Calculated properties

[PBEsol] SrPtSn3 (Fmm2): electronic DOS in a window of about ±0.4 eV centered on the Fermi energy = 0.331 states/eV per atom, maximum phonon frequency at Γ (simulation cell) = 197.8 cm⁻¹
[OFR2] ZrRuIr6 (P4/mmm): electronic DOS in a window of about ±0.2 eV centered on the Fermi energy = 0.803 states/eV per atom
[MACE-MPA-0 (machine-learned potential)] LuTaO4 (I-4m2): ΔEf = -3.4 eV per atom
[WC] PbGe7 (I-42m): electronic DOS in a window of about ±0.2 eV centered on the Fermi energy = 0.057 states/eV per atom
[HSE06] Ca2GaGe (Amm2): electronic DOS in a window of about ±0.2 eV centered on the Fermi energy = 0.211 states/eV per atom, average Fermi velocity = 5.941 10⁵ m/s
[r2SCAN+D3(BJ)] strontium orthostannate (Cmce), -1% biaxial strain in the (100) plane: volume per atom = 15 Å³/atom
[HSE06] LiScNiSi (F-43m), -1.2% biaxial strain in the (001) plane (remark: without LO-TO splitting): maximum zone-center phonon frequency (no LO-TO splitting) = 468 cm⁻¹
[PBEsol+U+D4] BaMgOS (P6_3mc): static k value = 10